According to RPBE//r2SCAN+rVV10, a full inhibitor layer of chlorotrimethylsilane (bound by SiMe3Cl → SiC3H9* + Cl*) on Mo (110), bare (supercell area 1.54 nm², surface density 2.0 molecules per nm²) (remark: r2SCAN+rVV10 missed its lab check on layers' densities and losses; its electronic state is in doubt) has a mean reaction energy per molecule of -0.68 eV and a reaction energy of putting back the most weakly held molecule of -0.63 eV. At the RPBE//r2SCAN+rVV10 level, a full inhibitor layer of dichlorodimethylsilane (bound by SiMe2Cl2 → SiC2H6* + 2 Cl*) on W (110), bare (supercell area 1.48 nm², surface density 2.0 molecules per nm²) (remark: r2SCAN+rVV10 missed its lab check on layers' densities and losses; its electronic state is in doubt) shows a mean reaction energy per molecule of -1.24 eV and a reaction energy of putting back the most weakly held molecule of -0.79 eV.